DFT results

Crystal	System	Method	Remark	Result
a free-standing (011) film of 12 cation layers cut from polar orthorhombic (Pca21) Hf0.5Zr0.5O2	polar axis c, Hf and Zr in alternate planes, 1×2 cell, with 1 × (O²⁻ added on the positive face and O²⁻ taken off on the negative face) per 75 Å² cell	one-shot HSE06 on r2SCAN+rVV10 orbitals and geometries	not checked against measurements; the k-mesh can miss a band edge	ionisation potential at the positive polar surface 6.56 eV; IE of the P⁻ face 6.56 eV; χ (P⁺ surface) 1.91 eV; electron affinity (negative polarization face) 1.91 eV; computed electronic band gap (counting any surface states) 4.65 eV
vacuum-separated HfO2 (201) slab containing 5 cation planes and constructed from the antipolar orthorhombic structure (space group Pbca)	indices defined for lattice constants 10.0, 5.2, 5.0 Å, nothing adsorbed	one-shot HSE06 on r2SCAN+rVV10 orbitals and geometries	this method missed its lab check; it may have no barrier to the lower form; only metastable; the k-mesh can miss a band edge	bulk-based ionization potential (IP) of the surface with higher E_vac 7.91 eV; bulk-based ionization potential (IP) of the surface with lower E_vac 7.57 eV
free-standing ZrO2 slab (parent phase: monoclinic P21/c, orientation: (110), cation layers: 6)	adsorbate-free	one-shot HSE06 on r2SCAN+rVV10 orbitals and geometries	not checked against measurements; the k-mesh can miss a band edge	ionization energy averaged over both surfaces 6.82 eV; E_ea averaged over the two sides 1.48 eV; computed electronic band gap (counting any surface states) 5.33 eV